First-principles data

formula, space group, case, method, remark, result
Ti2Ta2Ru3Cu, R3m, -, DFT-PBEsol, -, D(E) averaged from about 0.2 eV below to about 0.2 eV above EF 0.633 states/eV per atom; shear modulus (VRH average) 55.34 GPa; VRH Young's modulus 153.8 GPa; single-crystal elastic constant C11 328.7 GPa; single-crystal elastic constant C12 197.5 GPa; single-crystal elastic constant C13 173.4 GPa
Ag2Al2S3Se, "C2, #5", -, B3PW91, -, calculated max. energy gap near EF 3.251 eV; calculated gap between the highest occupied and lowest unoccupied levels 3.251 eV
tetragonal PtS, -, "Mo(Pt) defect, 25% Mo", mTASK, "doubtful: the cells may differ in a second way, such as a distortion that only some of them made, so their differences needn't come from the stated change", calculated gap between the highest occupied and lowest unoccupied levels 0.000 eV
intermetallic W2Mo8Cr, "C2/m, #12", -, DFT (r2SCAN), -, a 15.95 Å; lattice parameter b 3.132 Å; c-axis lattice parameter 7.006 Å; theoretical density 11.68 g/cc; mean nearest-neighbour (NN) spacing 2.690 Å; β (conventional cell) 105.3 °
gold nickel telluride (AuNi5Te8), "I-4m2, #119", "neutral V(Ni) defect (6-fold site), 28-atom cell", hybrid DFT (HSE06), -, D(E) averaged from about 0.4 eV below to about 0.4 eV above EF 0.471 states/eV per atom
W4Ir5Zn, P4/mmm, "(110) surface, 7.8 Å film", hybrid DFT (HSE06), -, calculated energy band gap 0.00 eV
Si4SeS3, "C2, #5", -, r2SCAN+rVV10, -, formation energy from the elements -0.44 eV atom⁻¹
PdAuAg6, P-6m2, "Zn substituting for Au, 1 in 6", hybrid DFT (HSE06), -, substitutional energy 0.01 eV
TaMo15, Pm-3m, "neutral Mo vacancy (site 1 of 4), 32-atom cell", r2SCAN+SOC, -, D(E) averaged from about 0.4 eV below to about 0.4 eV above EF 0.594 states/eV per atom
NpAs2, P4/nmm, "neutral Np vacancy, 24-atom cell", PBEsol+SOC, -, D(E) averaged from about 0.4 eV below to about 0.4 eV above EF 1.464 states/eV per atom; largest local spin magnetic moment μ_spin 2.274 μ_B; largest absolute orbital contribution to an atom's magnetic moment 2.911 μ_B
intermetallic V7Sn, "I4/mmm, #139", "Cr(V) defect (8-fold site), 1 in 28", hybrid DFT (HSE06), -, D(E) averaged from about 0.4 eV below to about 0.4 eV above EF 0.739 states/eV per atom
hafnium gallium antimonide (Hf6GaSb2), "P-62m, #189", "(10-10) facet, 6.5 Å film", DFT-PBEsol, -, workfunction 4.00 eV